{"compound": "OsIr2(310) surface", "space_group": "No. 63", "method": "r2SCAN", "work function [eV]": 5.36}
{"compound": "BaSrHfSnO6", "space_group": "No. 216", "method": "r2SCAN", "net spin moment [μB per atom]": 0.00}
{"compound": "CaFe2Sb2(PO4)6(10-14) surface", "space_group": "No. 148", "method": "r2SCAN+U", "specific surface energy [J m-2]": 1.05}
{"compound": "Dy10TiSi9O34", "space_group": "Cm", "system": "(111) surface", "method": "r2SCAN", "specific surface energy [J m-2]": 1.16}
{"compound": "Li11CuZr4Nb4Te8O48", "space_group": "No. 1", "system": "gap: HSE06, wavelength: 589, thickness: 500", "method": "r2SCAN with independent particles and HSE06's gap", "difference in optical absorption threshold between polarizations [eV]": 0.29, "optical absorption coefficient α at 589 nm [per μm]": 0.44, "maximum theoretical power conversion efficiency (PCE) of a solar absorber layer 500 nm thick [%]": 15.9, "ion-clamped dielectric constant within the independent-particle approximation (IPA)": 4.15}
{"compound": "IrSbO3", "space_group": "No. 148", "system": "Sn-on-Sb substitution (Sn_Sb)", "method": "the study of a defect (r2SCAN+rVV10, along one configuration coordinate)", "width of the acceptor-related luminescence band at room temperature [eV]": 0.15}
{"compound": "In3Hf6N4(0001) surface", "space_group": "No. 160", "method": "r2SCAN", "work function [eV]": 3.96}
{"compound": "tetragonal perovskite SrHfO3(112) surface", "method": "r2SCAN", "specific surface energy [J m-2]": 1.51}
{"compound": "CaBiO2Cl", "space_group": "No. 63", "method": "r2SCAN+rVV10", "mean atomic volume [Å^3/atom]": 18.2}
{"compound": "AlGe14Si", "space_group": "No. 216", "method": "r2SCAN", "mean atomic volume [Å^3/atom]": 22.8}
{"compound": "MgZrRh2(103) surface", "space_group": "No. 123", "method": "r2SCAN", "specific surface energy [J m-2]": 1.82}
{"compound": "PaPt3(10-13) surface", "space_group": "No. 194", "method": "r2SCAN", "specific surface energy [J m-2]": 1.68}
{"compound": "CaTi2O4", "space_group": "No. 63", "method": "HSE06 (on a learned potential's structures, which DFT didn't relax again where its forces were small, with any size correction from that potential's own relaxations, and in HSE06's lattice)", "HSE06 diffusion barrier for interstitial copper along the most favourable path [eV]": 2.32}
{"compound": "NiSi3", "space_group": "No. 11", "method": "RPA on RPBE's orbitals, for r2SCAN+rVV10's lowest face", "surface formation energy calculated within the random-phase approximation (RPA) [J m-2]": 1.11}
{"compound": "LaLuS3", "space_group": "No. 62", "method": "r2SCAN", "E_form [eV per atom]": -2.42}
{"compound": "Cs3Ga13As10", "space_group": "No. 131", "method": "r2SCAN, with faces that a learned potential relaxed and DFT didn't", "nanoparticle formation energy ΔE_f at a size of 5 nm, using slab models relaxed only with a machine-learned interatomic potential [eV per atom]": -0.287}
{"compound": "Pd7RhS8", "space_group": "No. 6", "method": "r2SCAN", "mean atomic volume [Å^3/atom]": 17.3}
{"compound": "Sr8Ca7AuO16", "space_group": "No. 12", "method": "r2SCAN0", "maximum local magnetic moment [Bohr magnetons]": 0.37, "magnetic polarization J [T]": 0.02, "energy change from FM to the most stable non-FM ordering [meV per magnetic atom]": -0.3}
{"compound": "BaYb4Te5", "space_group": "No. 166", "method": "r2SCAN+rVV10", "mass per unit volume [g cm⁻³]": 7.50, "energy relative to competing phases [meV atom⁻¹]": 21, "crystal binding energy relative to isolated atoms [eV per atom]": 4.24}
{"compound": "Pt2FeGa", "space_group": "No. 139", "method": "r2SCAN", "bulk modulus K [GPa]": 210}
{"compound": "Hg2GeTe2Se2", "space_group": "No. 5", "method": "r2SCAN+rVV10", "shear modulus [GPa]": 16, "Young's modulus of elasticity [GPa]": 42}
{"compound": "W16O47(O2)", "space_group": "No. 1", "method": "r2SCAN", "mean atomic volume [Å^3/atom]": 13.2}
{"compound": "Pd3IrTe4(01-14) surface", "space_group": "No. 164", "method": "r2SCAN", "work function [eV]": 4.79}
{"compound": "CuMnS2", "space_group": "Pna21", "method": "the study of a magnetic slab (r2SCAN)", "surface enhancement of the magnetic moment of the most magnetic element [Bohr magnetons]": -0.15}